Relaxed structures from a DFT study of Ag on In's site in InAl3P4 (P-43m)

They can include metastable forms and reference structures, such as a clean host or a free molecule. Learned potentials proposed many of the starting structures, and made any amorphous part.

A periodic cell (AgAl18In5P24, charge -2), relaxed in r2SCAN:
48
Lattice="-5.5794 -5.5794 5.5794 -5.5794 5.5794 5.5794 -5.5794 0 -11.1589" pbc="T T T"
P -7.032 1.452 -7.046
In -5.578 0.001 -5.601
Al -8.401 2.811 -5.631
Al -8.405 -2.82 -5.549
P -9.732 -4.145 -4.151
P -12.581 4.151 -4.155
P -7.032 -1.445 -4.127
P -9.706 1.465 -4.127
Al -11.132 -2.818 -2.83
Al -5.578 -2.775 -2.783
Al -8.375 0.01 -2.797
Al -2.752 0.044 -2.761
Al -11.207 2.81 -2.818
P -7.032 -4.122 -1.45
P -4.104 -1.457 -1.459
P -9.707 -1.448 -1.457
P -12.627 1.451 -1.452
P -7.03 1.461 -1.456
P -9.699 4.12 -1.473
Al -8.367 -2.775 -0.001
In -11.176 0 -0.006
In -5.558 0.001 -0.005
Al -8.368 2.806 -0.002
P -9.705 -4.122 1.446
P -4.11 1.45 1.448
P -12.63 -1.455 1.45
P -7.027 -1.443 1.451
P -9.709 1.46 1.451
P -7.034 4.123 1.464
Al -11.16 -2.775 2.777
Al -5.604 -2.819 2.821
Al -13.982 0.044 2.753
Al -8.362 0.011 2.792
Al -2.754 -0.042 2.756
Al -5.53 2.809 2.813
P -7.005 -4.144 4.144
P -4.118 -1.459 4.12
P -9.702 -1.449 4.121
P -7.03 1.462 4.125
P -4.154 4.148 4.148
Al -8.33 -2.821 5.545
In -11.155 0.002 5.591
In -5.575 -0.012 5.574
Al -8.335 2.811 5.626
P -7.035 -1.454 7.03
P -9.703 1.451 7.041
Al -8.401 -0.043 8.398
Ag -11.157 0.001 11.153

A periodic cell (AgAl18In5P24), relaxed in r2SCAN:
48
Lattice="-5.5794 -5.5794 5.5794 -5.5794 5.5794 5.5794 -5.5794 0 -11.1589" pbc="T T T"
P -7.086 1.484 -7.012
Al -8.396 -2.873 -5.587
In -5.629 -0.011 -5.591
Al -8.385 2.89 -5.576
P -12.575 -1.498 -4.161
P -9.688 -4.272 -4.104
P -7.078 -1.488 -4.138
P -9.714 1.51 -4.145
Al -13.87 0.017 -2.857
Al -11.156 -2.869 -2.817
Al -8.387 0.013 -2.819
Al -2.841 -0.015 -2.848
Al -11.149 2.883 -2.817
P -9.697 -1.485 -1.497
P -4.156 -1.439 -1.477
P -7.041 1.443 -1.464
P -12.576 1.478 -1.5
P -7.003 -4.128 -1.425
P -9.691 4.137 -1.432
Al -8.369 -2.793 -0.002
In -11.135 -0.003 -0.031
In -5.599 -0.005 0.023
Al -8.367 2.776 -0.002
P -9.734 -4.128 1.423
P -7.042 4.143 1.423
P -7.039 -1.483 1.492
P -12.58 -1.435 1.47
P -1.488 -1.294 1.484
P -9.696 1.444 1.46
P -4.164 1.479 1.494
Al -5.578 -2.871 2.809
Al -11.146 -2.796 2.791
Al -13.896 -0.013 2.842
Al -8.351 0.013 2.813
Al -2.864 0.023 2.85
Al -11.172 2.781 2.783
Al -5.588 2.886 2.81
P -7.055 -4.271 4.101
P -9.655 -1.492 4.131
P -4.156 -1.502 4.15
P -7.021 1.508 4.139
Al -8.34 -2.873 5.583
In -11.101 -0.008 5.581
In -5.575 0.016 5.574
Al -8.348 2.889 5.569
Ag -5.579 5.559 5.575
P -9.647 1.483 7.009
P -9.669 -1.297 9.669

A periodic cell (AgAl18In5P24, atomic moments summing to 1.1 μB), relaxed in r2SCAN:
48
Lattice="-5.5794 -5.5794 5.5794 -5.5794 5.5794 5.5794 -5.5794 0 -11.1589" pbc="T T T"
P -7.031 1.452 -7.034
Al -8.361 -2.8 -5.615
In -5.569 -0.007 -5.585
Al -8.354 2.818 -5.594
P -9.7 -4.165 -4.185
P -7.047 -1.459 -4.14
P -9.696 1.481 -4.143
Al -11.171 -2.826 -2.833
Al -13.92 0.008 -2.808
Al -8.374 0.008 -2.807
Al -2.796 -0.017 -2.767
Al -11.156 2.847 -2.843
Al -5.571 2.787 -2.782
P -7.044 -4.127 -1.472
P -9.695 -1.483 -1.491
P -4.151 -1.461 -1.455
P -7.036 1.448 -1.45
P -12.587 1.479 -1.496
P -9.692 4.128 -1.469
P -15.233 -1.383 -1.442
Al -8.367 -2.795 -0.002
In -11.148 -0.001 -0.039
In -5.585 -0.003 0.027
Al -8.367 2.792 -0.001
P -12.582 -1.456 1.445
P -1.501 -1.379 1.438
P -9.7 1.448 1.446
P -9.694 -4.126 1.466
P -7.038 -1.479 1.486
P -4.152 1.479 1.489
P -7.041 4.134 1.462
Al -5.568 -2.829 2.828
Al -13.94 -0.02 2.76
Al -8.361 0.009 2.802
Al -2.815 0.012 2.802
Al -11.169 2.787 2.774
Al -5.578 2.85 2.836
P -9.689 -1.46 4.131
P -4.133 -1.454 4.13
P -7.038 1.482 4.138
P -7.042 -4.165 4.186
Al -8.377 -2.797 5.609
In -11.162 -0.005 5.575
In -5.576 0.015 5.574
Al -8.379 2.818 5.589
Ag -5.577 5.501 5.573
P -7.021 -1.45 7.019
P -9.703 1.453 7.032

A periodic cell (AgAl18In5P24, charge +2), relaxed in r2SCAN:
48
Lattice="-5.5794 -5.5794 5.5794 -5.5794 5.5794 5.5794 -5.5794 0 -11.1589" pbc="T T T"
P -7.053 1.454 -7.03
Al -8.363 -2.81 -5.651
In -5.589 -0.025 -5.575
Al -8.333 2.821 -5.56
P -9.696 -4.227 -4.209
P -7.079 -1.48 -4.153
P -9.706 1.488 -4.157
Al -11.127 2.865 -2.852
Al -11.198 -2.855 -2.844
Al -2.841 -0.074 -2.789
Al -8.385 -0.002 -2.819
Al -5.573 2.767 -2.776
P -7.063 -4.136 -1.485
P -9.698 -1.51 -1.517
P -4.202 -1.468 -1.466
P -15.193 -1.337 -1.458
P -7.046 1.435 -1.454
P -12.583 1.493 -1.529
P -9.7 4.131 -1.457
In -11.14 -0.004 -0.066
Al -8.378 -2.814 -0.007
In -5.612 -0.007 0.043
Al -8.378 2.767 -0.01
P -12.553 -1.459 1.442
P -1.562 -1.332 1.442
P -9.707 1.436 1.44
P -7.059 4.137 1.439
P -9.7 -4.137 1.468
P -7.051 -1.507 1.5
P -4.181 1.494 1.514
Al -5.565 -2.86 2.827
Al -13.918 -0.078 2.772
Al -8.372 -0.004 2.8
Al -2.877 0.035 2.844
Al -11.191 2.764 2.755
Al -5.637 2.866 2.834
P -9.683 -1.48 4.131
P -4.166 -1.471 4.133
P -7.056 1.488 4.141
P -7.073 -4.227 4.201
Al -8.42 2.823 5.547
Al -8.401 -2.807 5.633
In -11.168 -0.023 5.553
In -5.589 0.024 5.569
Ag -5.586 5.414 5.565
P -7.016 -1.466 7.004
P -9.707 1.453 7.015
Al -8.301 0.033 8.296

A periodic cell (AgAl18In5P24, charge +2, atomic moments summing to 1.1 μB), relaxed in r2SCAN:
48
Lattice="-5.5794 -5.5794 5.5794 -5.5794 5.5794 5.5794 -5.5794 0 -11.1589" pbc="T T T"
P -7.063 1.478 -7.007
Al -8.364 -2.811 -5.628
In -5.6 -0.012 -5.571
Al -8.366 2.84 -5.533
P -9.694 -4.199 -4.121
P -12.6 -1.462 -4.135
P -7.066 -1.486 -4.135
P -9.697 1.472 -4.134
Al -11.194 -2.815 -2.793
Al -13.899 0.049 -2.837
Al -8.366 -0.004 -2.804
Al -2.83 -0.045 -2.829
Al -11.098 2.84 -2.809
Al -5.569 2.773 -2.781
P -7.029 -4.126 -1.459
P -9.685 -1.489 -1.491
P -15.268 -1.366 -1.462
P -4.16 -1.444 -1.468
P -7.04 1.446 -1.457
P -12.579 1.486 -1.499
P -9.693 4.137 -1.435
Al -8.367 -2.808 -0.002
In -11.129 -0.007 -0.034
In -5.604 -0.005 0.023
Al -8.367 2.776 -0.003
P -7.04 4.144 1.425
P -9.709 -4.126 1.451
P -7.045 -1.486 1.483
P -12.572 -1.44 1.461
P -1.474 -1.369 1.463
P -9.694 1.447 1.454
P -4.16 1.485 1.494
Al -5.546 -2.819 2.785
Al -13.905 -0.046 2.821
Al -8.367 -0.006 2.797
Al -2.835 0.052 2.831
Al -11.169 2.773 2.773
Al -5.639 2.843 2.8
P -7.05 -4.2 4.122
P -9.669 -1.488 4.124
P -4.136 -1.468 4.126
P -7.037 1.471 4.128
Al -8.366 2.838 5.526
Ag -5.58 -5.57 5.58
Al -8.372 -2.811 5.621
In -11.128 -0.01 5.558
In -5.577 0.021 5.575
P -9.672 1.477 7.007

A periodic cell (AgAl18In5P24, charge +4), relaxed in r2SCAN:
48
Lattice="-5.5794 -5.5794 5.5794 -5.5794 5.5794 5.5794 -5.5794 0 -11.1589" pbc="T T T"
P -7.067 1.463 -7.026
Al -8.349 -2.779 -5.651
In -5.595 -0.022 -5.584
Al -8.361 2.795 -5.524
P -9.671 -4.2 -4.167
P -7.066 -1.474 -4.144
P -9.7 1.454 -4.125
Al -11.211 -2.823 -2.804
Al -2.856 -0.078 -2.824
Al -13.917 0.044 -2.819
Al -8.374 -0.034 -2.796
Al -11.09 2.84 -2.829
Al -5.571 2.752 -2.778
P -7.046 -4.138 -1.479
P -9.686 -1.515 -1.492
P -4.189 -1.461 -1.465
P -7.057 1.445 -1.46
P -12.586 1.503 -1.511
P -9.699 4.136 -1.45
P -15.285 -1.386 -1.413
In -11.146 -0.027 -0.062
Al -8.376 -2.842 -0.009
In -5.614 -0.022 0.034
Al -8.375 2.779 -0.016
P -12.565 -1.457 1.445
P -1.495 -1.399 1.408
P -9.688 1.452 1.446
P -7.059 4.143 1.426
P -9.712 -4.136 1.457
P -7.058 -1.515 1.469
P -4.176 1.502 1.502
Al -5.556 -2.831 2.787
Al -13.9 -0.081 2.801
Al -8.377 -0.045 2.773
Al -2.844 0.038 2.806
Al -11.194 2.752 2.754
Al -5.679 2.842 2.809
P -9.688 -1.484 4.117
P -4.147 -1.467 4.107
P -7.06 1.449 4.112
P -7.095 -4.201 4.155
Al -8.4 2.789 5.506
Ag -5.594 -5.536 5.583
Al -8.405 -2.782 5.638
In -11.149 -0.026 5.555
In -5.587 0.004 5.57
P -7.037 -1.455 7.038
P -9.698 1.46 7.014

A periodic cell (AgAl18In5P24, charge -1, atomic moments summing to 0.6 μB), relaxed in r2SCAN:
48
Lattice="-5.5794 -5.5794 5.5794 -5.5794 5.5794 5.5794 -5.5794 0 -11.1589" pbc="T T T"
P -7.062 1.467 -7.03
Al -8.402 -2.848 -5.569
In -5.605 -0.004 -5.598
Al -8.39 2.853 -5.603
P -9.707 -4.21 -4.124
P -12.591 -1.478 -4.145
P -7.055 -1.468 -4.136
P -9.71 1.489 -4.138
Al -11.143 -2.846 -2.821
Al -5.587 -2.787 -2.789
Al -13.92 -0.013 -2.811
Al -8.38 0.012 -2.811
Al -2.798 0.014 -2.809
Al -11.177 2.851 -2.819
P -9.7 -1.464 -1.479
P -4.13 -1.446 -1.471
P -12.598 1.466 -1.477
P -7.035 1.452 -1.46
P -9.695 4.128 -1.45
P -7.017 -4.126 -1.437
Al -8.368 -2.784 -0.002
In -11.155 -0.001 -0.019
In -5.579 -0.003 0.009
Al -8.368 2.789 -0.001
P -9.721 -4.126 1.432
P -7.038 4.133 1.443
P -7.034 -1.462 1.474
P -12.605 -1.442 1.462
P -1.462 -1.362 1.457
P -9.702 1.452 1.457
P -4.141 1.464 1.47
Al -11.152 -2.787 2.783
Al -5.594 -2.848 2.816
Al -13.938 0.015 2.802
Al -8.356 0.013 2.807
Al -2.815 -0.008 2.805
Al -5.558 2.851 2.811
P -7.035 -4.21 4.122
P -9.68 -1.471 4.128
P -4.141 -1.482 4.135
P -7.023 1.489 4.132
Al -8.335 -2.847 5.564
In -11.127 -0.002 5.587
In -5.575 0.002 5.574
Al -8.344 2.851 5.596
Ag -5.576 5.566 5.574
P -9.673 1.467 7.027
P -9.694 -1.366 9.694

A periodic cell (AgAl18In5P24, charge +1, atomic moments summing to 0.5 μB), relaxed in r2SCAN:
48
Lattice="-5.5794 -5.5794 5.5794 -5.5794 5.5794 5.5794 -5.5794 0 -11.1589" pbc="T T T"
P -7.065 1.486 -7.016
Al -8.386 -2.828 -5.626
In -5.606 -0.003 -5.578
Al -8.366 2.873 -5.572
P -9.725 -4.228 -4.167
P -9.711 1.515 -4.151
P -7.079 -1.479 -4.148
Al -11.186 -2.835 -2.826
Al -8.386 0.016 -2.825
Al -2.818 -0.034 -2.819
Al -11.14 2.88 -2.823
P -7.038 -4.123 -1.471
P -9.696 -1.486 -1.508
P -4.167 -1.438 -1.477
P -15.213 -1.31 -1.509
P -7.043 1.447 -1.464
P -12.585 1.492 -1.512
P -9.697 4.144 -1.443
Al -8.369 -2.793 -0.009
In -11.138 0.006 -0.049
In -5.601 0.004 0.022
Al -8.369 2.783 -0.01
P -9.706 -4.121 1.45
P -9.699 1.449 1.445
P -7.041 4.151 1.421
P -7.042 -1.482 1.488
P -12.571 -1.435 1.453
P -1.528 -1.305 1.49
P -4.161 1.492 1.491
Al -11.148 -2.794 2.794
Al -5.558 -2.839 2.802
Al -13.924 -0.037 2.795
Al -8.357 0.018 2.803
Al -11.175 2.784 2.765
Al -5.603 2.88 2.8
Al -2.869 0.05 2.857
P -9.662 -1.479 4.124
P -4.159 -1.469 4.138
P -7.029 1.514 4.132
P -7.025 -4.228 4.15
Al -8.358 -2.827 5.605
In -11.131 0 5.553
In -5.577 0.038 5.566
Al -8.373 2.872 5.553
Ag -5.578 5.405 5.568
P -7.002 -1.464 6.992
P -9.674 1.483 6.999
Al -8.291 0.043 8.281

A periodic cell (AgAl18In5P24, charge +1, atomic moments summing to 1.6 μB), relaxed in r2SCAN:
48
Lattice="-5.5794 -5.5794 5.5794 -5.5794 5.5794 5.5794 -5.5794 0 -11.1589" pbc="T T T"
Al -8.367 0.034 -8.365
P -7.041 1.472 -7.019
Al -8.364 -2.785 -5.614
In -5.579 -0.003 -5.572
Al -8.374 2.802 -5.545
P -9.714 -4.135 -4.141
P -7.046 -1.467 -4.13
P -9.697 1.447 -4.122
Al -11.187 -2.788 -2.795
Al -8.361 -0.007 -2.791
Al -2.792 -0.022 -2.79
Al -11.119 2.804 -2.801
Al -5.575 2.781 -2.785
P -7.039 -4.125 -1.47
P -9.693 -1.474 -1.474
P -4.139 -1.453 -1.461
P -12.603 1.474 -1.479
P -7.034 1.451 -1.452
P -9.697 4.132 -1.451
Al -8.366 -2.801 -0.004
In -11.148 -0.004 -0.022
In -5.585 -0.002 0.011
Al -8.367 2.786 -0.003
P -1.449 -1.437 1.443
P -9.701 1.451 1.446
P -7.037 4.137 1.442
P -9.695 -4.123 1.462
P -7.039 -1.472 1.464
P -12.595 -1.45 1.453
P -4.135 1.474 1.475
Al -5.55 -2.789 2.787
Al -13.942 -0.023 2.783
Al -8.373 -0.007 2.783
Al -11.162 2.782 2.776
Al -5.621 2.805 2.795
P -7.023 -4.135 4.138
P -9.687 -1.471 4.119
P -4.114 -1.447 4.111
P -7.04 1.446 4.119
Al -8.363 2.801 5.541
Ag -5.58 -5.574 5.58
Al -8.37 -2.785 5.61
In -11.15 -0.006 5.56
In -5.575 0.007 5.575
P -7.041 -1.441 7.041
P -9.696 1.47 7.017
Al -8.37 0.034 8.361
P -9.714 -1.435 9.715

A periodic cell (AgAl18In5P24, charge +3, atomic moments summing to 0.5 μB), relaxed in r2SCAN:
48
Lattice="-5.5794 -5.5794 5.5794 -5.5794 5.5794 5.5794 -5.5794 0 -11.1589" pbc="T T T"
P -7.062 1.46 -7.025
Al -8.36 -2.801 -5.649
In -5.592 -0.025 -5.579
Al -8.351 2.81 -5.538
P -9.691 -4.201 -4.168
P -7.072 -1.482 -4.149
P -9.699 1.466 -4.142
Al -11.206 -2.83 -2.813
Al -2.847 -0.076 -2.812
Al -8.376 -0.023 -2.807
Al -11.102 2.838 -2.833
Al -5.576 2.76 -2.778
P -7.052 -4.134 -1.482
P -9.693 -1.505 -1.5
P -4.191 -1.461 -1.466
P -7.053 1.441 -1.457
P -12.589 1.493 -1.519
P -9.699 4.131 -1.452
P -15.252 -1.374 -1.446
In -11.144 -0.016 -0.059
Al -8.377 -2.825 -0.008
In -5.614 -0.014 0.034
Al -8.379 2.769 -0.009
P -12.564 -1.456 1.446
P -1.513 -1.376 1.434
P -9.703 1.441 1.444
P -7.057 4.139 1.431
P -9.707 -4.134 1.461
P -7.057 -1.504 1.482
P -4.174 1.492 1.504
Al -5.559 -2.836 2.797
Al -13.912 -0.078 2.792
Al -8.379 -0.027 2.789
Al -2.854 0.036 2.824
Al -11.187 2.761 2.757
Al -5.662 2.84 2.812
P -9.687 -1.486 4.125
P -4.153 -1.47 4.119
P -7.059 1.465 4.126
P -7.077 -4.205 4.161
Al -8.404 2.809 5.522
Al -8.401 -2.8 5.633
In -11.157 -0.024 5.554
In -5.587 0.011 5.569
Ag -5.59 5.551 5.573
P -7.028 -1.462 7.02
P -9.698 1.461 7.013
Al -8.324 0.037 8.317

A periodic cell (AgAl36In11P48, charge -2), relaxed in r2SCAN:
96
Lattice="5.5794 11.1589 5.5794 5.5794 5.5794 -11.1589 -5.5794 11.1589 -5.5794" pbc="T T T"
P 1.424 18.162 -15.312
P 4.117 12.612 -12.62
P 1.451 15.279 -12.63
P 4.115 18.192 -12.621
Al 2.777 13.952 -11.171
In -0.001 16.742 -11.182
Al 2.791 19.531 -11.165
P 4.124 9.689 -9.704
P 1.458 12.61 -9.703
P -1.45 15.283 -9.711
P 4.131 15.273 -9.711
P 1.459 18.192 -9.7
P 4.13 20.861 -9.707
Al 5.618 8.328 -8.407
Al 2.792 11.14 -8.377
Al -0.01 13.935 -8.368
Al 5.593 13.952 -8.358
Al 2.794 16.726 -8.373
Al 5.591 19.528 -8.368
Al 2.791 22.313 -8.364
Al 5.534 25.138 -8.407
P 4.115 7.037 -7.053
P 1.447 9.703 -7.028
P 7.027 9.703 -7.034
P -1.475 12.616 -7.043
P 4.117 12.612 -7.041
P 1.449 15.279 -7.037
P 7.051 15.275 -7.03
P 4.122 18.19 -7.041
P 1.452 20.858 -7.028
P 7.038 20.861 -7.028
P 4.117 23.774 -7.033
Al 2.79 8.355 -5.588
In -0.025 11.163 -5.579
In 5.588 11.163 -5.576
Al 2.79 13.946 -5.579
In 0.002 16.743 -5.57
In 5.603 16.739 -5.581
Al 2.799 19.525 -5.571
Al 8.406 19.485 -5.616
In 5.574 22.313 -5.59
Al -2.83 13.907 -5.539
Al 8.408 13.979 -5.531
P 9.736 15.311 -4.156
P 1.454 7.031 -4.12
P -1.472 9.7 -4.128
P 4.121 9.699 -4.13
P 1.458 12.612 -4.119
P 7.033 12.611 -4.114
P -1.456 15.283 -4.131
P 4.13 15.279 -4.128
P 1.464 18.19 -4.125
P 7.053 18.188 -4.118
P 4.136 20.861 -4.125
Al 2.78 5.561 -2.786
Al -0.014 8.372 -2.8
Al 5.578 8.367 -2.788
Al 2.785 11.146 -2.784
Al -2.832 11.192 -2.831
Al 5.587 13.946 -2.779
Al -0.008 13.951 -2.788
Al -2.778 16.735 -2.777
Al 2.794 16.734 -2.788
Al 8.406 16.685 -2.825
Al 5.585 19.513 -2.801
Al 0.047 19.559 -2.751
Al 2.753 22.265 -2.753
P 1.454 4.109 -1.454
P 4.116 7.033 -1.462
P 4.117 12.611 -1.457
P -1.461 18.212 -1.46
P 4.124 18.195 -1.461
P 1.447 9.693 -1.448
P 1.452 15.28 -1.449
P 7.034 15.282 -1.443
P 1.423 20.89 -1.423
In -0.002 5.566 -0.001
Al 2.799 8.373 0.014
In -0.001 11.179 0
In 5.578 11.16 0.024
Al 2.79 13.949 0.012
Al 8.357 13.934 0.007
In 5.568 16.734 -0.006
In -0.001 16.765 -0.001
Al 2.75 19.559 -0.043
P 1.459 7.031 1.46
P 4.128 9.697 1.472
P 1.462 12.607 1.463
P 7.04 12.609 1.475
P 4.13 15.282 1.458
P 1.458 18.208 1.46
Al 2.832 11.189 2.833
Al 5.541 13.906 2.828
Al 2.777 16.732 2.778
P 4.151 12.585 4.152
Ag 5.577 11.162 5.577

A periodic cell (AgAl36In11P48, atomic moments summing to 1.1 μB), relaxed in r2SCAN:
96
Lattice="5.5794 11.1589 5.5794 5.5794 5.5794 -11.1589 -5.5794 11.1589 -5.5794" pbc="T T T"
Al 0.022 13.977 -13.966
P 1.465 15.284 -12.605
In -0.018 11.185 -11.159
Al 2.794 13.946 -11.155
In -0.001 16.744 -11.166
Al 2.787 19.532 -11.165
P 4.126 9.691 -9.724
P 1.458 12.617 -9.699
P -1.449 15.286 -9.702
P 4.122 15.292 -9.708
P 1.454 18.201 -9.706
P 4.117 20.878 -9.713
Al 2.804 5.605 -8.402
Al 5.581 8.33 -8.411
Al -0.002 8.38 -8.369
Al 2.796 11.145 -8.381
Al 0.009 13.958 -8.364
Al 5.576 13.955 -8.375
Al 2.787 16.745 -8.369
Al 8.358 16.769 -8.372
Al 5.571 19.543 -8.375
Al 2.787 22.332 -8.379
Al 8.369 22.311 -8.365
Al -2.806 11.182 -8.337
P 7.03 9.685 -7.062
P 4.115 23.803 -7.052
P 4.122 7.039 -7.045
P 1.461 9.704 -7.035
P -1.446 12.627 -7.032
P 4.116 12.62 -7.049
P 1.456 15.3 -7.023
P 7.022 15.298 -7.048
P 4.107 18.217 -7.037
P 9.674 18.166 -7.04
P 1.449 20.882 -7.039
P 7.018 20.872 -7.029
Al 2.788 2.802 -5.577
In 0.009 5.59 -5.583
Al -2.784 8.389 -5.55
Al 2.798 8.372 -5.582
In 0.011 11.168 -5.576
In 5.587 11.165 -5.605
Al -2.807 13.917 -5.573
Al 2.791 13.954 -5.579
Al 8.385 13.984 -5.609
In -0.004 16.757 -5.562
In 5.572 16.754 -5.59
Al 2.775 19.548 -5.575
Al 8.373 19.512 -5.611
P 9.753 15.321 -4.167
P 1.476 7.03 -4.117
P -1.423 9.702 -4.11
P 4.136 9.714 -4.132
P -4.099 12.543 -4.118
P 1.466 12.623 -4.115
P 7.047 12.637 -4.144
P -1.46 15.273 -4.126
P 4.12 15.299 -4.129
P 1.449 18.227 -4.096
P 7.027 18.209 -4.131
P 4.103 20.877 -4.11
Al 2.792 5.562 -2.777
Al 0.022 8.364 -2.781
Al 5.582 8.375 -2.791
Al -2.768 11.15 -2.779
Al 2.799 11.16 -2.787
Al 0.006 13.957 -2.784
Al 5.578 13.959 -2.804
Al 2.79 16.752 -2.782
Al -0.014 19.572 -2.748
P -1.454 7.038 -1.46
P 4.123 7.042 -1.455
P -1.45 12.627 -1.455
P 4.128 12.629 -1.46
P 1.458 15.299 -1.452
P 7.045 15.289 -1.476
P -1.466 18.196 -1.466
P 4.12 18.214 -1.451
P 1.447 4.11 -1.446
P 1.467 9.709 -1.447
P 1.441 20.898 -1.377
Ag -0.017 0.11 -0.037
In 0.003 5.582 -0.001
Al 2.8 8.376 0.011
In 0.002 11.171 -0.001
In 5.579 11.175 0.009
Al 2.792 13.96 0.002
In 0 16.759 0.001
P 1.445 12.636 1.446
P 1.46 7.04 1.458
P 4.123 9.722 1.463
P 7.034 12.628 1.467
P 4.136 15.284 1.457
P 1.467 18.196 1.466
Al 2.787 5.571 2.781
Al 5.554 13.923 2.817

A periodic cell (AgAl36In11P48, charge -1, atomic moments summing to 0.6 μB), relaxed in r2SCAN:
96
Lattice="5.5794 11.1589 5.5794 5.5794 5.5794 -11.1589 -5.5794 11.1589 -5.5794" pbc="T T T"
P 1.449 18.105 -15.276
Al -0.018 14.002 -13.98
P 1.46 15.278 -12.605
Al 2.79 13.941 -11.158
In 0.002 16.746 -11.166
Al 2.793 19.535 -11.163
P 4.129 9.675 -9.711
P 1.465 12.604 -9.7
P -1.447 15.278 -9.709
P 4.126 15.279 -9.708
P 1.463 18.2 -9.699
P 4.128 20.877 -9.711
Al 5.597 8.314 -8.398
Al 2.796 11.131 -8.375
Al 0.003 13.94 -8.37
Al 5.582 13.947 -8.368
Al 2.792 16.733 -8.37
Al 5.584 19.539 -8.376
Al 2.791 22.328 -8.373
P 4.121 23.797 -7.052
P 4.112 7.038 -7.033
P 1.451 9.698 -7.027
P 7.03 9.696 -7.046
P -1.458 12.615 -7.048
P 4.117 12.611 -7.044
P 1.451 15.284 -7.034
P 7.03 15.286 -7.043
P 9.702 18.119 -7.028
P 4.119 18.204 -7.048
P 1.45 20.871 -7.037
P 7.043 20.859 -7.034
Al 2.789 8.363 -5.574
In -0.008 11.166 -5.579
In 5.593 11.17 -5.583
Al -2.826 13.885 -5.56
Al 2.79 13.949 -5.581
Al 8.405 14.014 -5.562
In -0.004 16.744 -5.568
In 5.587 16.751 -5.586
Al 2.792 19.535 -5.582
Al 8.397 19.477 -5.61
In 5.584 22.33 -5.605
P 1.461 7.024 -4.113
P -1.447 9.697 -4.122
P 4.128 9.708 -4.129
P 1.459 12.62 -4.119
P 7.05 12.639 -4.128
P -1.47 15.27 -4.132
P 4.124 15.29 -4.131
P 9.713 15.371 -4.121
P 1.454 18.211 -4.118
P 7.035 18.201 -4.119
P 4.142 20.868 -4.148
Al 2.785 5.55 -2.782
Al 0 8.362 -2.791
Al 5.579 8.37 -2.79
Al -2.784 11.155 -2.785
Al 2.789 11.155 -2.788
Al -0.002 13.956 -2.788
Al 5.579 13.957 -2.79
Al -2.782 16.74 -2.783
Al 2.788 16.748 -2.791
Al 8.36 16.73 -2.787
Al 5.576 19.529 -2.798
Al 0.027 19.589 -2.761
Al 2.791 22.296 -2.797
P 1.448 4.093 -1.451
P -1.46 7.028 -1.461
P 4.116 7.031 -1.463
P 1.453 9.699 -1.455
P -1.453 12.621 -1.455
P 4.114 12.625 -1.464
P 1.451 15.296 -1.453
P -1.458 18.228 -1.463
P 4.112 18.211 -1.46
P 7.018 15.288 -1.44
P 1.455 20.94 -1.448
In -0.002 5.56 -0.003
Al 2.792 8.367 0.002
In -0.001 11.167 -0.002
In 5.574 11.171 0.007
Al 8.361 13.947 -0.001
Al 2.786 13.958 0.004
In 5.559 16.748 0.003
In 0 16.776 -0.002
Al 2.761 19.581 -0.029
P 4.119 9.704 1.449
P 1.449 12.619 1.447
P 1.456 7.028 1.455
P 7.042 12.616 1.457
P 4.13 15.276 1.465
P 1.461 18.224 1.454
Al 2.791 11.173 2.788
Al 5.55 13.89 2.821
Al 2.78 16.736 2.778
Ag 5.579 11.155 5.573

A periodic cell (AgAl36In11P48, charge +1, atomic moments summing to 1.6 μB), relaxed in r2SCAN:
96
Lattice="5.5794 11.1589 5.5794 5.5794 5.5794 -11.1589 -5.5794 11.1589 -5.5794" pbc="T T T"
Ag 0.006 16.735 -16.727
Al 0.022 13.964 -13.956
Al 2.799 11.155 -13.938
P 4.12 12.627 -12.617
P 1.453 15.29 -12.604
P 4.116 23.77 -12.62
In 0.002 11.175 -11.15
Al -2.779 13.961 -11.166
Al 2.792 13.954 -11.154
In 0.001 16.753 -11.153
Al 2.79 19.526 -11.157
In 5.578 22.325 -11.157
Al 2.801 8.367 -11.119
P 4.128 9.722 -9.7
P 1.462 12.623 -9.695
P -1.452 15.287 -9.705
P 4.127 15.291 -9.704
P 1.461 18.2 -9.697
P 4.129 20.864 -9.704
P 7.042 23.768 -9.695
Al 2.794 5.608 -8.375
Al -0.009 8.381 -8.355
Al 5.554 8.367 -8.376
Al -2.796 11.189 -8.362
Al 2.786 11.164 -8.36
Al 8.361 11.152 -8.375
Al 0.005 13.961 -8.368
Al 5.575 13.951 -8.373
Al 2.789 16.739 -8.367
Al 8.376 16.714 -8.359
Al 5.58 19.526 -8.364
Al 2.792 22.315 -8.371
P 4.117 7.045 -7.031
P 1.453 9.708 -7.03
P 7.034 9.69 -7.044
P -1.451 12.625 -7.04
P 4.119 12.627 -7.036
P 1.456 15.292 -7.026
P 7.021 15.289 -7.03
P 4.113 18.206 -7.035
P 7.049 20.846 -7.022
P 1.453 20.869 -7.032
P 4.125 23.783 -7.05
In 0.006 5.596 -5.575
Al -2.8 8.387 -5.555
Al 2.79 8.381 -5.574
In 0.006 11.174 -5.577
In 5.58 11.168 -5.589
Al -2.797 13.946 -5.602
Al 2.787 13.955 -5.573
Al 8.371 13.96 -5.602
In -0.01 16.748 -5.579
In 5.57 16.753 -5.579
Al 2.78 19.535 -5.576
P 1.461 7.045 -4.118
P -1.446 9.712 -4.126
P 4.133 9.712 -4.124
P -4.142 12.609 -4.141
P 1.462 12.62 -4.117
P 7.048 12.625 -4.125
P -1.466 15.271 -4.124
P 4.125 15.291 -4.126
P 9.711 15.303 -4.139
P 1.452 18.203 -4.107
P 7.023 18.204 -4.114
P 4.109 20.869 -4.114
Al 0.04 2.789 -2.777
Al 2.796 5.585 -2.795
Al 0.003 8.375 -2.786
Al 5.584 8.375 -2.79
Al -2.799 11.143 -2.798
Al 2.792 11.158 -2.789
Al 0.001 13.945 -2.789
Al 5.578 13.955 -2.796
Al 2.787 16.735 -2.784
Al -0.026 19.54 -2.785
P 1.461 4.143 -1.45
P 4.121 7.046 -1.461
P 1.454 9.71 -1.451
P -1.47 12.62 -1.468
P 4.121 12.624 -1.463
P 7.041 15.289 -1.467
P 4.105 18.206 -1.451
P 1.452 15.284 -1.449
P 1.435 20.885 -1.445
In 0 5.599 0
Al 2.786 8.371 -0.003
In 0 11.168 0
In 5.578 11.172 -0.008
Al 2.793 13.947 0.002
P 4.126 9.711 1.444
P 7.044 12.624 1.446
P 1.46 7.043 1.461
P 1.472 12.619 1.473
P 4.134 15.266 1.471
P 4.147 12.6 4.146
